Pb₂AlNbO₆ [P4/mmm, #123], fluorine dopant on an oxygen site (next to 2 Al), 16.7% F | DFT (PBEsol) (remark: doubtful) | total spin moment per cell 0.031 μB | largest local spin magnetic moment μ_spin 0.020 μB